crystal & symmetry & theory & atomic volume [Å³/atom] \\
\hline
Ti2TaTl intermetallic & P4/mmm & r²SCAN & 18.6 \\
Sc2CdN & Cmcm & r²SCAN & 16.5 \\
indium oxide InO & I4/mmm & r2SCANh & 18.0 \\
BaCuSn2 intermetallic & Cmcm & PBEsol & 26.3 \\
lithium zinc fluoride Li2ZnF4 & Imma & r²SCAN & 10.3 \\
CuPt-ordered Ga2AsP & - & r2SCAN+rVV10 & 21.3 \\
zirconium cobalt nitride Zr4Co2N & Fd-3m & PBEsol & 15.5 \\
Ba3CdO & I4/mcm & r2SCAN+rVV10 & 32.7 \\